{"compound": "Li4Sn", "space_group": "R-3m, No. 166", "method": "DFT-PBEsol", "density [g/cm³]": 2.78, "states at Fermi level [per eV per atom]": 0.22}